Calculated properties

According to r²SCAN, SmMn₂Ge₂ (samarium manganese germanide) in I4/mmm, No. 139 has a calculated bandgap energy of 0.0 eV.
According to r2SCAN+D3(BJ), ordered VSe₁.₇₅S₀.₂₅ in P3m1, No. 156 (spins ferromagnetic) has a calculated bandgap energy of 0.0 eV.
According to MS1, CoPt₃Al₁₂ intermetallic in P4/mmm, No. 123 has a calculated bandgap energy of 0.0 eV.
At the WC level, GaAl2P3 in P3m1 (+1.6% uniaxial strain along [0001]) shows a calculated bandgap energy of 1.4 eV.